intermetallic Zr9Mo4Rh (P63/mmc)
functional: r2SCAN
real relative permittivity (n² − k²) at 633 nm: -4.9
imaginary part of the dielectric function at 633 nm: 28

intermetallic SrMgZn2Ga2 (P-3m1)
functional: r2SCAN
real relative permittivity (n² − k²) at 633 nm: 2.9
imaginary part of the dielectric function at 633 nm: 27

intermetallic TaCuAl (Amm2)
functional: r2SCAN
real relative permittivity (n² − k²) at 633 nm: -3.4
imaginary part of the dielectric function at 633 nm: 21

magnesium rhodium silicide Mg3Rh2Si (Fd-3m)
functional: r2SCAN
real relative permittivity (n² − k²) at 633 nm: 0.05
imaginary part of the dielectric function at 633 nm: 24

Ti2Pt2Cu2InAl (P-4m2)
functional: r2SCAN
real relative permittivity (n² − k²) at 633 nm: 3.2
imaginary part of the dielectric function at 633 nm: 19

intermetallic Ta4WMo3 (Pmmm)
functional: r2SCAN
real relative permittivity (n² − k²) at 633 nm: -2.9
imaginary part of the dielectric function at 633 nm: 16

manganese iron nickel silicide MnFeNiSi (F-43m)
functional: r2SCAN
real relative permittivity (n² − k²) at 633 nm: 8.7
imaginary part of the dielectric function at 633 nm: 25

TiTeSe (P21/m)
functional: r2SCAN+rVV10
real relative permittivity (n² − k²) at 633 nm: 3.0
imaginary part of the dielectric function at 633 nm: 7.5

intermetallic Rh6Zn5Al (Cmmm)
functional: r2SCAN
real relative permittivity (n² − k²) at 633 nm: -0.44
imaginary part of the dielectric function at 633 nm: 12

Ti2IrAu (P4/mmm)
functional: r2SCAN
real relative permittivity (n² − k²) at 633 nm: 1.3
imaginary part of the dielectric function at 633 nm: 19

intermetallic W3Ni2Ir2 (Cmmm)
functional: r2SCAN
real relative permittivity (n² − k²) at 633 nm: -0.71
imaginary part of the dielectric function at 633 nm: 34

Ti6ON (P-31c)
functional: r2SCAN
real relative permittivity (n² − k²) at 633 nm: 1.3
imaginary part of the dielectric function at 633 nm: 23

intermetallic W2Ru3Os3 (Pm)
functional: r2SCAN
real relative permittivity (n² − k²) at 633 nm: 8.8
imaginary part of the dielectric function at 633 nm: 25

intermetallic TaCo9Al2 (P4/mmm)
functional: r2SCAN
real relative permittivity (n² − k²) at 633 nm: -0.75
imaginary part of the dielectric function at 633 nm: 25

Ag6Au5Sn (Immm)
functional: r2SCAN
real relative permittivity (n² − k²) at 633 nm: -19
imaginary part of the dielectric function at 633 nm: 8.9

intermetallic MoPt14Cu (P4/mmm)
functional: r2SCAN
real relative permittivity (n² − k²) at 633 nm: -25
imaginary part of the dielectric function at 633 nm: 27

intermetallic Sr2Pd3PtIn4 (P-4m2)
functional: r2SCAN
real relative permittivity (n² − k²) at 633 nm: -12
imaginary part of the dielectric function at 633 nm: 11

intermetallic Co2ZnIn (Pmmm)
functional: r2SCAN
real relative permittivity (n² − k²) at 633 nm: 4.1
imaginary part of the dielectric function at 633 nm: 11

MoNiSi (P21/m)
functional: r2SCAN
real relative permittivity (n² − k²) at 633 nm: 3.4
imaginary part of the dielectric function at 633 nm: 23

intermetallic SrPd2Ga3 (Cmcm)
functional: r2SCAN
real relative permittivity (n² − k²) at 633 nm: -0.69
imaginary part of the dielectric function at 633 nm: 19

actinium gold zinc silicide Ac2Au4ZnSi3 (P-4m2)
functional: r2SCAN
real relative permittivity (n² − k²) at 633 nm: 3.1
imaginary part of the dielectric function at 633 nm: 16

intermetallic In2Sn (C2/m)
functional: r2SCAN
real relative permittivity (n² − k²) at 633 nm: -37
imaginary part of the dielectric function at 633 nm: 26

NaNi(CO3)2 (R-3)
functional: r2SCAN+U
real relative permittivity (n² − k²) at 633 nm: 2.0
imaginary part of the dielectric function at 633 nm: 1.1

MgAu3Zn4 (Immm)
functional: r2SCAN
real relative permittivity (n² − k²) at 633 nm: -22
imaginary part of the dielectric function at 633 nm: 14